Calculated properties

the RPA on the bulk modulus (on r2SCAN's orbitals) gives rock-salt TiC in Fm-3m a bulk modulus in the random-phase approximation of 260 GPa. Experiment gives TiC (Fm-3m) a bulk modulus of 242 GPa (cubic, polycrystal, 293 K).